Simulation summary

Formula  Symmetry  Case  Theory  Computed minimum direct energy gap [eV]
PbSr3S4  P4/mmm, no. 123  on the lattice of Sr3CaS4  evGW0@r2SCAN  2.194